First-principles data

[DFT-r2SCAN] SrPdSb2O6 (R3): enthalpy of formation = -1.37 eV per atom
[r2SCAN+D3(BJ)] C10H6Cl2AuI4N2 (P-1), -1% equibiaxial strain in (001): DOS near EF (about ±0.4 eV) = 0.112 states/eV per atom, strain-induced change in total energy = 0.197 meV/atom, direction-averaged in-plane stress σip (positive for tension) = -0.159 GPa